First-principles data

## SnGe4Si (#1), Pb substitutional on Sn (PbSn) (next to 2 Ge and 2 Si), 1 in 4
DFT (PBEsol) results
substitution energy: 0.68 eV

## Ba2AlTe4 (#11), I substitutional on Te (ITe) (site 1 of 3), 1 in 16
r²SCAN+SOC results
remark: doubtful: it includes the strain energy of another functional's geometry
substitution energy: -0.40 eV

## TiTaV2Ge2 (#99), Pb substitutional on Ta (Pb(Ta)), 1 in 4
DFT (LDA) results
remark: doubtful: it includes the strain energy of another functional's geometry
substitution energy: 4.05 eV

## ordered CaZn2In0.5Ga1.5 (#21), Li substitutional on Zn (LiZn) (site 1 of 3), 1 in 12
hybrid DFT (HSE06) results
substitution energy: 0.22 eV

## Cu4Zn5 (#139), Hg substitutional on Zn (HgZn) (next to 6 Cu and 6 Zn), 1 in 15
DFT (PBEsol) results
substitution energy: 0.67 eV

## calcium orthostannate (Ca2SnO4) (#55), Sc substitutional on Ca (ScCa), 1 in 8
BLYP results
remark: doubtful: it includes the strain energy of another functional's geometry
substitution energy: 0.08 eV

## Ba2Pt6GeAs (#166), Pb substitutional on As (PbAs), 1 in 4
hybrid DFT (HSE06) results
substitution energy: 2.19 eV

## ScTlTe2 (#166), Br substitutional on Te (BrTe), 1 in 14
BEEF-vdW results
remark: doubtful: it includes the strain energy of another functional's geometry
substitution energy: -0.28 eV

## Sc4Ru2ZnGa (#166), Al substitutional on Zn (AlZn), 1 in 4
MACE-MPA-0 (machine-learned potential) results
substitution energy: -0.19 eV

## MnNi3 (#194), Co substitutional on Mn (CoMn), 1 in 6
DFT (r2SCAN) results
substitution energy: 0.55 eV

## KHS (Cmcm), Sb substituting for S, 1 in 8
DFT (r2SCAN) results
substitution energy: 3.13 eV

## nickel trialuminide (NiAl3) (#47), Zn substitutional on Ni (ZnNi), 1 in 8
DFT (PBEsol) results
remark: doubtful
substitution energy: 1.15 eV